Formula & Space group & Case & Method & Highest spin magnetic moment among all atomic sites [μB] \\
\hline
2H-vanadium(IV) sulfide & - & - & HSE06+D3(BJ) & 1.138 \\
Cs2NaFeI6 & P-3m1 & - & DFT (r2SCAN) & 3.822 \\
Al2 Bi3 O9 Ru1 & P3̄m1, #164 & - & hybrid DFT (HSE06) & 0.824 \\
K1 Se2 Sm1 & R3̄m, #166 & +2% uniaxial deformation along [112̄0] & DFT (r2SCAN) & 5.016 \\